Computed values

| crystal | space group | system | theory | remark | substitution energy [eV] |
|---|---|---|---|---|---|
| monoclinic ordered Sr0.5Ca0.5N2 | C2 | point defect Eu(Sr), 1/4 substitution | HSE06 | doubtful: the cells may be in different spin or electronic states, so their differences needn't come from the stated change | -2.48 |
| monoclinic IrPtNi2Al4 | Cm | point defect Pd(Ni) (next to 8 Al, 4 Ir, 1 Ni and 1 Pt), 1/8 substitution | HSE06 | - | -0.54 |
| HfSn2PtSe8 | P3m1 | Nb substituting for Sn (site 1 of 2), 1 in 6 | PET-OMat-S+D3(BJ) (machine-learned potential) | - | -0.75 |
| lithium niobite (LiNbO2) | - | point defect Pb(Nb), 1/8 substitution | MACE-MPA-0 (machine-learned potential) | - | 5.04 |
| tetragonal ordered InP0.5As0.25Sb0.25 | I-42m | point defect Si(As), 1/4 substitution | PBEsol | - | 1.29 |
| rhombohedral Zn2In2S5 | R3m | point defect Ga(Zn) (site 1 of 2), 1/8 substitution | r²SCAN | doubtful: it includes the strain energy of another functional's geometry | 1.52 |
| L12 TiPt3 | Pm-3m | As substituting for Pt, 1 in 24 | HSE06 | - | 3.08 |
| monoclinic Zn6SeTe5 | Cm | point defect Hg(Zn) (site 3 of 6), 1/18 substitution | SCAN+rVV10 | doubtful: it includes the strain energy of another functional's geometry | 0.85 |
| hexagonal Cr5BSi3 | P63/mcm | point defect Nb(Cr) (8-fold site), 1/20 substitution | SevenNet-0 (machine-learned potential) | - | 0.03 |
| α-vanadium(V) oxide | - | point defect As(O) (2-fold site), 1/20 substitution | vdW-DF-C09 | doubtful: it includes the strain energy of another functional's geometry | 4.03 |
| hexagonal LaZnIn | P63mc | point defect Sn(In), 1/8 substitution | HSE06 | - | -0.35 |
| LaTiAlGe2 | I-4m2 | V substituting for Ti, 1 in 5 | LDA | doubtful: it includes the strain energy of another functional's geometry | 1.09 |
| 6H-SiC | P63mc | Cd substituting for Si (site 3 of 3), 1 in 24 | HSE06 | - | 6.58 |
| tetragonal PtNi3Ge2 | P4mm | point defect Pb(Ge) (next to 5 Ni and 4 Pt), 1/8 substitution | r²SCAN | - | 1.78 |
| monoclinic Ti3Pt4Si4 | C2/m | point defect Sn(Si) (next to 6 Pt and 3 Ti), 1/12 substitution | HSE06 | - | 1.79 |
| In3GaN4 | P-4m2 | B substituting for Ga, 1 in 8 | r²SCAN | - | 1.50 |
| trigonal AlSiCN | P3m1 | point defect Sn(Si), 1/18 substitution | r²SCAN | - | 3.33 |
| Fe2Si | P-3m1 | Pb substituting for Si, 1 in 12 | r²SCAN | doubtful | 3.89 |
| InGa5PAs5 | Pm | Al substituting for Ga (site 4 of 5), 1 in 10 | HSE06 | - | -0.32 |
| trigonal HfPt2S3Se3 | P3m1 | point defect Sb(Se) (site 2 of 3), 1/12 substitution | r²SCAN+rVV10 | - | 2.58 |
| monoclinic BaMgSiS4 | P21/m | point defect Al(Mg), 1/4 substitution | PBEsol+D3(BJ) | doubtful: it includes the strain energy of another functional's geometry | 2.40 |
| monoclinic ordered Cd0.5Zn0.5S0.875Te0.125 | Pm | point defect Al(Zn) (site 1 of 4), 1/8 substitution | TM | doubtful: it includes the strain energy of another functional's geometry | 0.44 |
| PdAl3 | P21/m | Si substituting for Al (3-fold site), 1 in 36 | HSE06 | - | 1.27 |
| chalcopyrite copper gallium telluride | - | point defect Ge(Cu), 1/16 substitution | r²SCAN | doubtful | 2.36 |